{"compound": "Cu₆TiTaS₈", "space_group": "P4̄m2, #115", "method": "r2SCAN meta-GGA", "bulk modulus K [GPa]": 40}